Computed values

Q: What does r²SCAN+rVV10 give for HBr on the GaN(0001) surface with three Cl atoms per four top-layer Ga (associative (non-dissociative) adsorption at 0.95 nm⁻²) (remark: the slab has an unscreened polarization field)?
A: The deformation energy of the surface is 0.00 eV, the deformation energy of the adsorbate is 0.00 eV, the interaction energy of the deformed adsorbate and surface is -0.20 eV, the nonlocal dispersion term of the adsorption energy is -0.11 eV, the zero-point energy change on adsorption is 0.03 eV and the highest harmonic wavenumber of the adsorbate is 2562 cm-1.

Q: What does r²SCAN+rVV10 give for SF6 adsorbate on a bare β-Si3N4(0001) slab (associative (non-dissociative) adsorption at 0.67 nm⁻²) (remark: the surface is metastable, as it has a lower form; at best metastable, as a reacted form is lower in r2SCAN+rVV10)?
A: The deformation energy of the surface is 0.09 eV, the deformation energy of the adsorbate is 0.28 eV, the interaction energy of the deformed adsorbate and surface is -0.82 eV and the nonlocal dispersion term of the adsorption energy is -0.26 eV.